DFT results

Formula & Case & Method & Remark & Reaction energy from the separated reactants to the adsorbed products [eV] \\
\hline
bare Mo(110) surface & reaction Ru(tmm)(CO)3 → C7H5O3Ru* + H* (by C-H scission; Ru(tmm)(CO)3 = tricarbonyl(trimethylenemethane)ruthenium), 1.12 nm² surface unit cell & rev-vdW-DF2//r2SCAN+rVV10 & not checked against measurements & -5.43 \\